Formula & Space group & System & Functional & Remark & Result & experiment \\
\hline
MgSe$_{2}$ & Pnnm & neutral Mg vacancy (VMg), 24 atoms/cell & optB88-vdW & - & largest spin moment on one atom 0.000 μB & - \\
MoMn$_{2}$Ga & P4/mmm & (110) face, thickness t = 8.4 Å & GGA-PBEsol & doubtful & density of states within about 0.2 eV of the Fermi level 0.741 states/eV per atom; spin polarisation near the Fermi level -24.36 %; largest spin moment on one atom 1.899 μB & - \\
ordered Sc$_{0.6}$In$_{0.2}$Ga$_{0.2}$N & R3m & Ge-for-In substitution (GeIn), sublattice concentration 1/4 & r²SCAN & - & lattice constant a 3.167 Å; lattice constant c 38.52 Å; mean distance from the doped site to its 6 nearest neighbours 2.149 Å; change in volume per atom -0.799 % & - \\
Ca$_{3}$AuIn$_{3}$Ge$_{2}$ & P-62m & (10-10) face, thickness t = 12.7 Å & HSE & - & work function 3.2 eV & - \\
ordered Ga$_{0.75}$Al$_{0.25}$N & Pmm2 & O-for-N substitution (ON) (next to 1 Al and 3 Ga), sublattice concentration 1/16 & DSH & doubtful & net spin moment of the cell 0.000 μB; largest spin moment on one atom 0.000 μB & - \\
Cu$_{2}$MoSe$_{4}$ & P-42m & sheet, layer count 1 & DFT-LDA & - & ionization energy 5.4 eV & - \\
Ba$_{3}$Ge$_{4}$ & Cmmm & neutral Ba vacancy (VBa) (site 2 of 5), 28 atoms/cell & DFT-LDA & - & calculated gap between filled and empty levels 0.000 eV & - \\
BiSbSeTe2 & - & Sn substituting for Sb in a sheet, 1 in 7 & WC & - & electron affinity 4.8 eV & - \\
Al$_{3}$PSb$_{2}$ & P3m1 & neutral Sb vacancy (VSb) (site 2 of 4), relative to the pure elements, supercell of 36 atoms & SevenNet-0 (machine-learned potential) & doubtful & defect formation energy 2.2 eV & - \\
PbCN$_{2}$ & Pnma & sheet, layer count 1 & r²SCAN+rVV10 & - & calculated band gap 2.5 eV & - \\
MgSnPb$_{3}$Se$_{5}$ & Cm & - & r²SCAN & - & energy of formation -0.8 eV/atom & - \\
NaI$_{3}$O$_{8}$ & P-4 & P-for-O substitution (PO) (site 4 of 4), 3.12% P doping & r²SCAN & doubtful & calculated widest gap near the Fermi level 1.155 eV & - \\
Sc$_{3}$Rh$_{4}$Ga & R-3m & neutral Ga-on-Sc antisite defect (GaSc) (14-fold site), relative to the pure elements, supercell of 32 atoms & optPBE-vdW & doubtful: it includes the strain energy of another functional's geometry & defect formation energy 0.6 eV & - \\
MgHg$_{2}$S$_{3}$ & Cmc2$_{1}$ & (100) face, thickness t = 12.3 Å & HSE12 & - & electron affinity 4.1 eV & - \\
antifluorite Mg2Ge & Fm-3m & (110) surface, 9.0 Å film & MGGAC & - & calculated smallest direct gap 1.290 eV & bulk Mg2Ge (fluorite, Fm-3m): smallest direct gap 1.6 eV (Γ15 to Γ1 transition, from optical spectra) \\
CsRbHCl & R3m & (11-20) face, thickness t = 6.8 Å & r²SCAN & - & electron affinity 0.5 eV & - \\
PtPdCu$_{2}$ & - & (110) film, ca. 8 Å thick, outermost copper exchanged for gold & HSEsol & doubtful & density of states within about 0.2 eV of the Fermi level 0.449 states/eV per atom & - \\
BaPtPdAl$_{2}$ & Cmme & (110) face, thickness t = 4.5 Å & r²SCAN+SOC & - & work function 2.4 eV & - \\
MgPt$_{6}$Al & P4/mmm & neutral Pt vacancy (VPt) (next to 4 Mg and 8 Pt), 32 atoms/cell & r²SCAN & - & density of states within about 0.4 eV of the Fermi level 0.676 states/eV per atom & - \\
BaPdSn3 & I4mm & (100) surface, 7.3 Å film & HSE & doubtful: it includes the strain energy of another functional's geometry & surface energy 0.6 J/m2 & - \\
Co3Al & Fm-3m & - & HSE & - & calculated band gap 0.0 eV & - \\
Sr$_{2}$La$_{4}$Sn$_{3}$O$_{2}$ & I4/mmm & (101) face, thickness t = 9.7 Å & r²SCAN+rVV10 & - & electron affinity 2.4 eV & - \\
RbGaF$_{3}$ & P-1 & - & GGA-PBEsol & - & elastic Debye temperature 195.7 K & - \\
Co$_{4}$ZnGa$_{3}$ & R-3m & (11-20) face, thickness t = 4.0 Å & HSE & doubtful: the cells may be in different spin or electronic states, so their differences needn't come from the stated change & net moment 0.9 μB/atom & - \\